DFT results

Calculations on intermetallic V5Cr (space group P4/mmm) with HSE06 yield a DOS within ~0.2 eV of EF of 1.081 states/eV per atom.